Simulation summary

[SCAN] LiCuIn2TeSe3 (Cm) (remark: doubtful: it includes the strain energy of another functional's geometry): enthalpy of mixing ΔH_mix from the I-42m end members LiCuIn2Te4 and LiCuIn2Se4 = 8.186 meV atom⁻¹